compound & functional & remark & diffusion barrier of the In_CuV_Cu pair along [001] [eV] & diffusion barrier of the In_CuV_Cu pair along [1-20] [eV] \\
\hline
In diffusion along the Σ5 (210)[001] symmetric tilt grain boundary in fcc Cu & RPBE & the same calculation in r2SCAN missed its lab check; may depend on the cell's width & 1.18 & 1.18 \\